With SevenNet-0 (machine-learned potential), we obtain for NbLi2Se2 (P-4m2, #115) (P-4m2 atomic arrangement with 67% mixed pairs) an average volume per atom of 22 Å³ per atom.
With DFT (PBE), we obtain for ZnPtTi2 (P4mm, #99) an enthalpy of formation of -0.5 eV/atom.
With DFT-LDA, we obtain for Pb2SSe (P3m1, #156) (remark: without LO-TO splitting) a highest-frequency Γ mode without LO–TO splitting of 161 cm-1.
Calculations on PbSnGeSi3N8 (Pm, #6) (+1% (001) biaxial strain) with DFT (PBE) yield an average volume per atom of 13 Å³ per atom.
Calculations on Ni2CoSi6 (P-3m1, #164) (uniaxial strain ε = +1.2% along [0001]) with GFN1-xTB (tight binding) yield an E_strained − E_unstrained of 0.848 meV/atom and a uniaxial tensile stress (negative in compression) of 1.341 GPa.
With SevenNet-0 (machine-learned potential), we obtain for NbHfSr2O6 (P4/mmm, #123) a bulk modulus B_0 of 160 GPa.
With DFT (PBE), we obtain for MnScGe2Si (Cmmm, #65) a lattice parameter along the a axis of 4.122 Å, a b-axis lattice constant of 21.69 Å and a unit cell dimension c of 3.838 Å.
Calculations on TiSiC2 (P3m1, #156) with DFT (PBEsol) yield a lattice parameter along the a axis of 3.194 Å, a unit cell dimension c of 21.04 Å, a density ρ of 3.572 g cm⁻³, a mean nearest-neighbor separation of 1.931 Å, a d_min(Ti–first shell) of 1.974 Å and a distance from Ti to its farthest first-shell neighbor of 2.087 Å.